Formula & Symmetry & Case & Method & Remark & Substitutional energy [eV] \\
\hline
tetragonal AgRaLiAs2 & I-4m2, No. 119 & S substitutional on As (S_As), 1 out of 10 & r2SCAN+SOC & doubtful: it includes the strain energy of another functional's geometry & -1.2 \\
MgAu2F8 & C2/m & S substituting for F (site 1 of 3), 1 in 24 & SevenNet-0 (machine-learned potential) & doubtful: it includes the strain energy of another functional's geometry & 2.8 \\
tetragonal CdMg3Te4 & P-4m2, No. 115 & I substitutional on Te (I_Te) (next to 2 Cd and 2 Mg), 1 out of 16 & AM05 & doubtful: it includes the strain energy of another functional's geometry & 1.2 \\
tetragonal Sn9Y2Mg & P4/mmm, No. 123 & Ti substitutional on Y (Ti_Y), 1 out of 4 & DFT-PBEsol & - & 2.1 \\
monoclinic Zn2PtBa2 & C2/m, No. 12 & Au substitutional on Pt (Au_Pt), 1 out of 6 & DFT-r2SCAN & - & 0.5 \\
AgCu2TiS4 & I-42m & P substituting for S, 1 in 16 & DFT-r2SCAN & - & 1.5 \\
triclinic Zn3Ag9La & P-1, No. 2 & Mg substitutional on Ag (Mg_Ag) (10-fold site), 1 out of 18 & PET-MAD-S 1.6 (machine-learned potential) & - & -0.3 \\
Ga3SeS2 & - & Cd substitutional on Ga (Cd_Ga) (site 4 of 6) in a sheet, 1 out of 18 & PET-OMat-S (machine-learned potential) & - & 0.8 \\
open-framework Si (Si24) & - & substitutional Zn (Zn_Si) (site 1 of 3), 1 out of 60 & DFT-HSE06 & doubtful & 2.4 \\
monoclinic Ni7CoSi2Ge2 & Pm, No. 6 & Ga substitutional on Si (Ga_Si) (next to 10 Ni), 1 out of 4 & rev-vdW-DF2 & doubtful: it includes the strain energy of another functional's geometry & 0.4 \\
tetragonal MnN & I4/mmm, No. 139 & As substitutional on Mn (As_Mn), 1 out of 16 & DFT-PBEsol & - & 3.0 \\
monoclinic Cd3Mg2Se2Te3 & Cm, No. 8 & Bi substitutional on Te (Bi_Te) (site 2 of 3), 1 out of 9 & DFT-r2SCAN & doubtful & 2.3 \\
hexagonal Pt2YMgP2 & P63/mmc, No. 194 & Lu substitutional on Y (Lu_Y), 1 out of 6 & DFT-HSE06 & - & 0.4 \\
Cu3SbS4 & Pmn21 & Hg substituting for Cu (site 1 of 2), 1 in 12 & DFT-HSE06 & - & 1.4 \\
tetragonal Al2InBN4 & P-42m, No. 111 & Ti substitutional on In (Ti_In), 1 out of 8 & DFT-PBEsol & - & -2.7 \\
tetragonal InNi6Ta & P4/mmm, No. 123 & Co substitutional on Ni (Co_Ni) (next to 2 In, 8 Ni and 2 Ta), 1 out of 24 & DFT-r2SCAN & - & 0.7 \\
A-type La2O3 & - & Se substitutional on O (Se_O) (4-fold site), 1 out of 27 & DFT-HSE06 & doubtful: it includes the strain energy of another functional's geometry & 4.6 \\
orthorhombic Ta2Ge & Pnma, No. 62 & Al substitutional on Ge (Al_Ge), 1 out of 8 & PET-OMat-S (machine-learned potential) & - & 0.4 \\
orthorhombic TaTi2Si6 & C222, No. 21 & Hf substitutional on Ta (Hf_Ta), 1 out of 4 & r2SCAN+SOC & doubtful: it includes the strain energy of another functional's geometry & 0.4 \\
tetragonal Al2Au4Mn & I4/mmm, No. 139 & Mg substitutional on Mn (Mg_Mn), 1 out of 4 & DFT-HSE06 & doubtful: it includes the strain energy of another functional's geometry & -0.5 \\
tetragonal SnGa6Ag & P4/mmm, No. 123 & Cu substitutional on Ag (Cu_Ag), 1 out of 4 & DFT-PBEsol & - & 0.2 \\
trigonal Hf3Sc2N4 & P-3m1, No. 164 & Bi substitutional on Hf (Bi_Hf) (3-fold site), 1 out of 12 & BEEF-vdW & doubtful: it includes the strain energy of another functional's geometry & 3.0 \\
monoclinic Ag2CO3 & - & Zr substitutional on Ag (Zr_Ag), 1 out of 12 & optB88-vdW & doubtful: it includes the strain energy of another functional's geometry & -3.3 \\
tetragonal Zn2Pd9Mg & P4/mmm, No. 123 & Hg substitutional on Zn (Hg_Zn), 1 out of 8 & DFT-r2SCAN & - & 0.8 \\
orthorhombic AgCo2Sc5 & Fmmm, No. 69 & Cd substitutional on Ag (Cd_Ag), 1 out of 4 & DFT-PBEsol & - & 0.1 \\
trigonal HfSc3C2S2 & P3m1, No. 156 & P substitutional on S (P_S) (next to 3 Hf and 3 Sc), 1 out of 8 & r2SCAN+SOC & doubtful: it includes the strain energy of another functional's geometry & 1.4 \\
monoclinic V2Ca3O8 & C2/m, No. 12 & Nb substitutional on vanadium (Nb_V), 1 out of 8 & r2SCAN+D3(BJ) & - & -0.1 \\
W2SeTe3 & - & V substituting for W (next to 2 Se and 4 Te) in a sheet, 1 in 12 & DFT-PBEsol & doubtful & -0.4 \\
hexagonal Sr5As3H & P63/mcm, No. 193 & P substitutional on As (P_As), 1 out of 12 & DFT-r2SCAN & - & 0.2 \\
hexagonal ZnTa3C2 & P63/mmc, No. 194 & Zr substitutional on Ta (Zr_Ta) (6-fold site), 1 out of 24 & rMS-RPBEl & doubtful: it includes the strain energy of another functional's geometry & -0.6 \\
monoclinic Mg9Ca2Ba & C2/m, No. 12 & Sn substitutional on Mg (Sn_Mg) (site 2 of 3), 1 out of 27 & DFT-r2SCAN & - & -0.9 \\
monoclinic In2Ag3Au2 & C2/m, No. 12 & Cu substitutional on Ag (Cu_Ag) (next to 5 Ag, 4 Au and 3 In), 1 out of 12 & DFT-PBEsol & - & 0.3 \\